Computed values

Compound & Symmetry & Case & Method & Remark & Result \\
\hline
MnFe3Co & #44 & - & LDA & - & magnetization M 0.01 μ_B/atom \\
C40 niobium digermanide & - & neutral Ge antisite on the Nb site, 27 atoms/cell & r2SCAN & - & electronic density of states near the Fermi level (within about 0.4 eV) 0.346 states/eV per atom \\
MgIn2Po4 & #82 & - & DD-RSH-CAM & - & computed largest gap near E_F 0.993 eV; computed gap between the highest occupied and lowest unoccupied levels 0.993 eV \\
Mg2Pd3Sn2 & #160 & (11-20) slab, t_film = 6.7 Å & optPBE-vdW & - & computed electronic band gap 0.00 eV \\
La2AsSe & #123 & - & r2SCAN+SOC & - & electronic density of states near the Fermi level (within about 0.4 eV) 0.380 states/eV per atom \\
FeAlF6 & #148 & neutral Fe antisite on the Al site, 32 atoms/cell & HSE06 & - & average outward displacement of the defect's nearest neighbors 0.113 Å; maximum host-atom displacement 0.210 Å \\
MnPbTeO6 & #149 & F dopant on an O site, doped with 5.56% fluorine & HSE06 & not the ground state & computed largest gap near E_F 2.461 eV; computed gap between the highest occupied and lowest unoccupied levels 2.461 eV; total magnetization of the cell 10 μB; maximum local spin moment 3.478 μB \\
SrIr2As2 & I4/mmm & (100) surface, 8.1 Å film & HSE06 & - & electronic density of states near the Fermi level (within about 0.2 eV) 0.211 states/eV per atom \\
ZrPd7As2 & #139 & (100) slab, t_film = 4.0 Å & r2SCAN & - & specific surface energy 1.36 J m⁻² \\
Hf2NbC3 & #164 & (10-10) slab, t_film = 8.4 Å & PBEsol & - & specific surface energy 3.83 J m⁻² \\
Li2BaSiTe4 & #121 & (100) slab, t_film = 15.0 Å & PBEsol & - & ionization potential 5.40 eV \\
FeCoSi & P-62m & Ni substituting for Co, 1 in 9 & r2SCAN & - & unit-cell edge length a 5.915 Å; unit-cell edge length c 3.379 Å; average distance from the dopant site to its 4 nearest neighbors 2.272 Å; volumetric strain based on volume per atom -0.012 % \\
PdAl & P213 & Pt substituting for Pd, 1 in 16 & AM05 & doubtful: it includes the strain energy of another functional's geometry & substitutional energy -0.34 eV \\
Mg2Y & #141 & - & PBEsol & without LO-TO splitting & maximum zone-center phonon frequency (no LO-TO splitting) 220 1/cm \\
InGa2AsSb2 & #6 & neutral As vacancy (next to 4 Ga), 24-atom supercell, elemental reference states & r2SCAN & - & formation enthalpy 2.97 eV \\
Fe2Pt & #227 & Ag dopant on a Pt site, 1/8 substitution & PBEsol+DMFT & - & maximum dynamically screened moment of a d shell in the paramagnetic state 2.178 μB; maximum short-time (τ = 0) d-shell moment 2.560 μB \\
Zr2Al2Si2C5 & R-3m & - & SG4 & - & electronic density of states near the Fermi level (within about 0.4 eV) 0.136 states/eV per atom \\
Ti5Si3 (pentatitanium trisilicide) & #140 & Sn dopant on a Si site (10-fold site), 1/12 substitution & vdW-DF3-opt1 & - & electronic density of states near the Fermi level (within about 0.4 eV) 1.097 states/eV per atom \\
Ba2In4GeSn3 & P-4m2 & neutral Ge-on-In antisite (site 1 of 3), 30-atom cell & r2SCAN & - & electronic density of states near the Fermi level (within about 0.4 eV) 0.346 states/eV per atom \\
A15 Nb3Au & - & Bi dopant on a Nb site, 1/24 substitution & AM05 & doubtful: it includes the strain energy of another functional's geometry & substitutional energy 1.06 eV \\
CuInGa3 & #11 & (010) slab, t_film = 7.8 Å & HSEsol & - & electronic density of states near the Fermi level (within about 0.2 eV) 0.318 states/eV per atom \\
CuZnBi & #216 & (110) slab, t_film = 4.4 Å & PBEsol & - & vacuum work function 3.43 eV \\
ordered MoS1.5Te0.5 & #10 & nanosheet, 2-layer stack & LDA & - & electron affinity χ 3.87 eV \\
FeCo5Ni12 & #65 & neutral Co vacancy (site 3 of 3), 36 atoms/cell & PBEsol & - & electronic density of states near the Fermi level (within about 0.4 eV) 1.155 states/eV per atom; spin polarisation in the vicinity of the Fermi level -60.49 %; total magnetization of the cell 35.93 μB; maximum local spin moment 2.769 μB \\
Y6AsSb5 & C2/m & - & r2SCAN & - & electronic density of states near the Fermi level (within about 0.4 eV) 0.111 states/eV per atom \\
MnReIr8 & P4/m & - & PBEsol & - & V/N 13.9 Å^3/atom \\
Ba4PtO6 & #167 & In dopant on a Pt site, 1/4 substitution & HSE06 & doubtful & total magnetization of the cell 1 μB \\
YFeIrSi2 & #119 & - & SevenNet-l3i5 (machine-learned potential) & - & formation energy -0.88 eV per atom \\
ordered Hf0.5Zr0.5B2 & #191 & - & optB88-vdW & doubtful: it includes the strain energy of another functional's geometry & formation energy -1.07 eV per atom \\
Ti2Pd2Ag & - & (100)-oriented slab, thickness ≈ 15 Å, indices referred to the ordered cell, Au substituted for the outermost Pd & HISS & - & magnetization M 0.47 μ_B/atom \\
YLu5Ru4Ni2 & I4/mmm & - & PET-OMat-S (machine-learned potential) & - & isotropic shear modulus μ (Hill approximation) 49.30 GPa; polycrystalline Young's modulus (Hill) 128.8 GPa; Γ-point frequency of the computational cell's topmost phonon branch 192.5 1/cm; E_mix (ref. Y3Ru2Ni and Lu3Ru2Ni, both P4/mmm) 4.001 meV/atom; ν_VRH 0.306; speed of sound (longitudinal, polycrystalline) 3.985 km s⁻¹ \\
LaY3Pd12 & #123 & - & PBEsol & - & electronic density of states near the Fermi level (within about 0.4 eV) 0.562 states/eV per atom \\